[HSE06] MnPtF₆ [R3̄]: sizes of the largest moments within atomic spheres (Mn) = 4.23 μB
[r2SCAN] BiAlCrO₆ [P4₂nm]: field gradient Vzz (Bi) = 15.4 ×10²¹ V/m², field gradient's asymmetry (Bi) = 0.12, quadrupole coupling size (Bi) = 157 MHz, highest NQR line (Bi) = 26.1 MHz, field gradient Vzz (Al) = 0.74 ×10²¹ V/m², field gradient's asymmetry (Al) = 0.65